{"compound": "TiMoSe₄", "space_group": "P6̄m2, no. 187", "method": "LDA", "electronic density of states near the Fermi level (within about 0.2 eV) [states/eV per atom]": 0.247}